Calculated properties

When a calcium atom occupying a cadmium lattice site (Ca_Cd) in cadmium diarsenide (CdAs₂) (I4₁22) (site fraction 1/16) is calculated with rMS-RPBEl, the theoretical widest band gap in the vicinity of the Fermi level is 0.534 eV and the theoretical energy separation between the highest filled and lowest empty states is 0.534 eV. Experimentally, undoped CdAs2 (I4122) has a band gap of 1.0 eV (298 K).

We ran evGW0@r²SCAN on ullmannite-type IrSbSe and found that its theoretical widest band gap in the vicinity of the Fermi level is 1.470 eV and its theoretical energy separation between the highest filled and lowest empty states is 1.470 eV.

We ran AM05 on double perovskite strontium aluminum tantalate and found that its theoretical widest band gap in the vicinity of the Fermi level is 3.555 eV and its theoretical energy separation between the highest filled and lowest empty states is 3.555 eV.

When neutral interstitial bromine (Brᵢ) in Br₆CdCsY (P312) (27-atom supercell) is calculated with DSH (remark: doubtful), the theoretical widest band gap in the vicinity of the Fermi level is 3.877 eV.

When CdZn2S2Se (Cm) is calculated with DFT-r2SCAN, the theoretical widest band gap in the vicinity of the Fermi level is 1.750 eV and the theoretical energy separation between the highest filled and lowest empty states is 1.750 eV.

We ran RS-DDH on the neutral selenium vacancy (V_Se) in ordered CdS₀.₆Se₀.₄ (Imm2) (30-atom supercell) and found that its theoretical widest band gap in the vicinity of the Fermi level is 2.221 eV and its theoretical energy separation between the highest filled and lowest empty states is 2.221 eV.

We ran DFT-HSE06 on a gallium atom occupying a cadmium lattice site (Ga_Cd) in cadmium cyanamide (CdCN₂) (R3̄m) (25% Ga-doped) and found that its theoretical widest band gap in the vicinity of the Fermi level is 1.359 eV and its theoretical energy separation between the highest filled and lowest empty states is 0.000 eV.

We ran B1WC on an arsenic atom occupying a nitrogen lattice site (As_N) in rock-salt aluminum nitride (site fraction 1/27) and found that its theoretical widest band gap in the vicinity of the Fermi level is 4.403 eV and its theoretical energy separation between the highest filled and lowest empty states is 4.403 eV. Measurements on undoped AlN (wurtzite, P63mc) find a band gap of 6.2 eV (298 K).

We ran DFT-HSE06 on As₃Ga₄In₃P₄ (R3m) and found that its theoretical widest band gap in the vicinity of the Fermi level is 0.916 eV and its theoretical energy separation between the highest filled and lowest empty states is 0.916 eV.

When a neutral Cl interstitial in K2NaSbCl6 (R3) (30-atom cell) is calculated with RS-DDH, the theoretical widest band gap in the vicinity of the Fermi level is 2.978 eV, the theoretical energy separation between the highest filled and lowest empty states is 2.182 eV, the net μ_spin per cell is 1 Bohr magnetons and the largest atomic spin magnetic moment is 0.218 Bohr magnetons.

We ran DSH on ordered Cd₀.₇₅Zn₀.₂₅S (R3m) and found that its theoretical widest band gap in the vicinity of the Fermi level is 2.735 eV and its theoretical energy separation between the highest filled and lowest empty states is 2.735 eV.

When a neutral Cd vacancy (next to 1 S and 3 Te) in MgCd3STe3 (R3m) (32-atom cell) is calculated with DD-r²SCANH (remark: doubtful: the moment doesn't fit the electron count, so bands are partly filled on this k-mesh), the theoretical widest band gap in the vicinity of the Fermi level is 1.151 eV, the theoretical energy separation between the highest filled and lowest empty states is 0.000 eV, the net μ_spin per cell is 1 Bohr magnetons and the largest atomic spin magnetic moment is 0.140 Bohr magnetons.